Calculated properties

Within PBEsol, ordered Sn0.5Si0.125Ge0.375 (R3m, #160) is found to have a density of states within about 0.2 eV of the Fermi level of 0.128 states/eV per atom.